First-principles data

HSE06 run on an O vacancy near the interface of amorphous HfO2 on amorphous InGaZn4O7, 1.0 Å into the amorphous HfO2 from interface 1, at a site bonded to 2 Hf + 1 Zn (remark: one site in one model; one charge is only metastable; a charge may be bound only by the small cell; this method missed its lab check; includes rebonding) finished: charge transition level above the a-InGaZn4O7 VBM for 0 → +1, at the fixed geometry of the initial charge state = 1.50 eV, E_relax after vertical transition (0 → +1) = 1.14 eV, offset ΔQ of the potential energy minima in the configuration coordinate diagram, +1/0 = 4.9 amu^½ Å